{"compound": "In4AlGaAs2Sb4", "space_group": "C222", "method": "r2SCAN meta-GGA", "remark": "doubtful: the cell and its end members may not have kept one structure", "energy relative to the composition-weighted average of In2AlAsSb2 and In2GaAsSb2 in their F222 forms [meV/atom]": -0.209}